DFT results

With r2SCAN+rVV10, we obtain for a slab model of the cubic HfO2 (100) surface (Fm-3m, free-standing, 8 cation layers) (bare, held to its symmetry) (remark: not checked against measurements; keeps its phase only while its symmetry is held) an out-of-plane distance between metal-ion layers 1 and 2, numbered from each free surface and averaged over the two of 2.451 Å, an out-of-plane distance between metal-ion layers 2 and 3, numbered from each free surface and averaged over the two of 2.539 Å, an out-of-plane distance between metal-ion layers 3 and 4, numbered from each free surface and averaged over the two of 2.516 Å and an out-of-plane distance between metal-ion layers 4 and 5, numbered from each free surface and averaged over the two of 2.519 Å.
With rev-vdW-DF2, we obtain for CH2NH2/PtSi(011), Si-terminated, axes b < a < c (remark: this method missed its lab check) a formation energy w.r.t. CH4(g) + NH3(g) + H2(g) of 0.18 eV.